HfPt2CoSi4 [Pm, no. 6] | PET-OMat-S (machine-learned potential) | shear modulus (Hill average): 29.79 GPa | Young's modulus (Hill average): 83.81 GPa | Poisson's ratio (Hill average): 0.407 | longitudinal speed of sound in a polycrystal: 4.351 km/s | transverse speed of sound in a polycrystal: 1.725 km/s | elastic Debye temperature: 234.2 K
Ti3Mo5 [C2/m] | PET-MAD-S 1.6 (machine-learned potential) | shear modulus (Hill average): 59.49 GPa | Young's modulus (Hill average): 159.3 GPa